DFT results

Si-doped polar orthorhombic (Pca2_1) Hf0.5Zr0.5O2 with Si on 3.12% of the cation sites and uncompensated vacancies on 1.56% of the O sites, stress-free, one quasi-random Zr16Hf15SiO63 cell by HSE (remark: not checked against measurements) → mean static permittivity (at fixed strain) 22.7, mean optical permittivity 4.62, static permittivity along the long axis a (at fixed strain) 19.9, static permittivity along b (at fixed strain) 23.9, static permittivity along the polar axis c (at fixed strain) 24.3
monoclinic HfO2 (P21/c), interstitial B, net spin 0 μB at charge +1 and 1 μB at charge 0 by r²SCAN (remark: one charge is never the lowest (negative U); the host also self-traps holes; from an extrapolated curve; such barriers missed their lab check, and real ones can be far lower) → Marcus capture barrier (hole capture at charge 0) 1.89 eV
gaseous InMe2(NEt2), name: (diethylamido)dimethylindium by r2SCAN-D4//ωB97X-D3(BJ) (remark: not checked against measurements) → vertical ionization energy 7.12 eV, adiabatic ionization energy 6.50 eV, adiabatic electron affinity 0.47 eV, anion vertical detachment energy 1.10 eV
gas-phase silylation Rh(cod)Cp + SiH4 → Rh(SiH3)(cod) + CpH, cod: 1,5-cyclooctadiene by transition-state theory with Eckart tunneling on ωB97M-V//ωB97X-D3(BJ) (remark: not checked against measurements; one step's saddle wasn't found in DFT) → log10 of the rate constant in cm³ molecule⁻¹ s⁻¹ (100 °C, high-pressure limit) -33.8, log10 of the rate constant in cm³ molecule⁻¹ s⁻¹ (200 °C, high-pressure limit) -29.4, log10 of the rate constant in cm³ molecule⁻¹ s⁻¹ (300 °C, high-pressure limit) -26.5, log10 of the rate constant in cm³ molecule⁻¹ s⁻¹ (400 °C, high-pressure limit) -24.4
Ge dangling bond back-bonded to three Ge atoms near the GeO2/Ge(001) interface (model 2), 2.3 Å into the Ge from interface 1 by HISS (remark: one site in one model; one charge is only metastable; the same calculation in HSE06 failed its lab check on Si and SiC) → transition level above valence band of Ge (+1/0) -0.14 eV
neutral loss of CI3 from rearranged gaseous CHI3⁺ yielding H⁺ by ωB97M-V//ωB97X-D3(BJ) (remark: not checked against measurements) → dissociation energy at 0 K 8.27 eV
aqueous conversion of [Mn(C2H4NO2)(H2O)4]⁺ (octahedral, sextet, ligand bound by 1 amine N and 1 carboxyl O) to [Mn(C2H4NO2)(H2O)5]⁺ (capped trigonal prismatic, sextet, ligand bound by 1 amine N and 1 carboxyl O), balanced by liquid water; ligand, in any protonation state: glycinate by ωB97M-V/SMD//B3LYP-D4 with no outer waters (remark: not checked against measurements) → standard Gibbs energy change at 25 °C 18.6 kJ/mol
wurtzite GaN (P63mc), interstitial O, charge -1, spin 1/2, about Cs symmetry, nucleus: N with 4 Ga at 1.91 to 2.00 Å, 2.55 Å from the atom with the most spin by HSE (remark: this charge is never the stable one) → principal ¹⁴N hyperfine value (smallest in size) 21.6 MHz, principal ¹⁴N hyperfine value (middle in size) 21.8 MHz, principal ¹⁴N hyperfine value (largest in size) 35.9 MHz, core-polarization part of the isotropic ¹⁴N hyperfine coupling -4.43 MHz
nitrogen vacancy located in the (10-10) 180° domain wall of wurtzite-structure AlN, the zigzag inversion boundary IDB*, charge +1, one defect per 93 Å² of wall, wall moving held flat by LDA on r2SCAN+rVV10 geometries (remark: not checked against measurements; uncorrected for its images' field, which can attract the wall) → barrier for the wall to step through the defect (easier direction) 2.555 eV, barrier for the wall to step through the defect (harder direction) 2.786 eV, highest overall climb for the wall to pass the defect (easier direction) 3.193 eV, highest overall climb for the wall to pass the defect (harder direction) 3.209 eV
amorphous Al2O3 with 7.2 OH per nm², reaction [C2H5O]* + Ru(tmm)(CO)3 → [C2H5O]Ru(tmm)(CO)2* + CO (Ru(tmm)(CO)3 = tricarbonyl(trimethylenemethane)ruthenium) at a full inhibitor layer of ethanol (bound by EtOH + OH* → C2H5O* + H2O; 5.4 per nm²), less one molecule per cell,, 1.11 nm² cell, gas at 10 Pa by transition-state theory on ωB97M-V//r2SCAN+rVV10 (remark: not checked against measurements; a spectator ligand has slipped on or left its metal; from a constrained structure, not a true saddle; one patch of a glass that a learned potential made; the separated products may be too high; the slab has a lower form; the true top may be higher; with estimated vibrations) → log10 of the net rate per site in s⁻¹, ignoring competing reactions (150 °C) -19.0, log10 of the net rate per site in s⁻¹, ignoring competing reactions (250 °C) -15.7, log10 of the net rate per site in s⁻¹, ignoring competing reactions (350 °C) -13.4
CoAl(110)/3C-SiC(111) CSL heterointerface (Si-terminated SiC) with interstitial C, one solute atom per 0.90 nm², matched at 8:11 surface cells, rotated by 12.4°, SiC strained by 3.1% and -3.3% by r²SCAN (remark: not checked against measurements; an idealized interface, with no sites tried inside the SiC; the host has moments that may be an artifact; may not be fully relaxed; the interface was relaxed in a higher electronic state) → free-surface segregation energy from an interstitial site in bulk CoAl (negative if bound) (solute on the CoAl fracture surface) -2.58 eV
H-atom loss on electron ionization of gaseous SnH3(OH) (products: SnH2(OH)⁺ + H + 2 e⁻) by r2SCAN-D4//ωB97X-D3(BJ) (remark: not checked against measurements) → thermochemical threshold energy at 0 K 10.58 eV
amorphous Ga-Zn oxide (Ga:Zn = 2:1), Ga atom (bonded to 4 O at 1.80 to 1.93 Å) (the lower in coupling of 2 such), defect-free, quenched sample 2 by r²SCAN (remark: such values missed their lab check; a learned potential made the glass; the sign means little, as η is near 1) → quadrupole coupling C_Q of ⁷¹Ga -23.4 MHz, field-gradient asymmetry η 0.91
α-quartz SiO2 (P3221), Y on Si's site, charge 0, spin 1/2, about C1 symmetry by DD-PBE0 on HSE06 geometries → net spin on all the O atoms 1.01 electrons, net spin on all the Si atoms 0.00 electrons, net spin on all the Y atoms 0.00 electrons
NiAl (#221), step along [011] on the Al-terminated (100) surface, unreconstructed, one layer high, from the vicinal (3 -1 1) surface with terraces 6.1 Å wide, lowest-energy edge termination in PBEsol at midway chemical potentials, whose least coordinated atom is Al with 7 neighbours, with 1 fewer Al atom per period than the crystal and its terraces would have by r2SCAN+rVV10 on rescaled PBEsol geometries (remark: this method missed its lab check) → step formation energy per period (chemical potentials midway between the pure elements' limits) 505 meV, step formation energy per length (chemical potentials midway between the pure elements' limits) 125.1 meV/Å, step formation energy per period (Ni-rich, at pure Ni's chemical potential) -183 meV, step formation energy per period (Al-rich, at pure Al's chemical potential) 1194 meV
La-doped HfO2/SiO2 on Si(001), model's only O atom bonded to two La and one Si in the amorphous HfO2 in a stack by PBEsol on HSE06 geometries (remark: atoms' shifts narrowly missed their lab check; one small model of the interface; includes this model's interface dipole) → initial-state O 1s binding-energy shift (relative to the mean line inside the amorphous SiO2 on the channel's upper face) -0.85 eV